r2SCAN+SOC run on trigonal Au3Mg2Sb (#164) finished: calculated electronic band gap = 0.0 eV
vdW-DF2 run on trigonal C3CrSiTi (#156), same cell size and shape as WTiSiC3 finished: magnetic moment per atom = 0.3 Bohr magnetons per atom
DFT-r2SCAN run on BaCu2Si (P63/mmc) finished: average volume per atom = 21 Å³/atom
PET-OMat-S (machine-learned potential) run on tetragonal Cr2Sn (#139) finished: G_VRH = 55.55 GPa, isotropic Young's modulus in the Voigt–Reuss–Hill (VRH) scheme = 142.2 GPa, elastic stiffness constant C11 = 192.1 GPa, elastic stiffness constant C12 = 85.18 GPa, elastic stiffness constant C13 = 70.15 GPa, elastic stiffness constant C33 = 148.3 GPa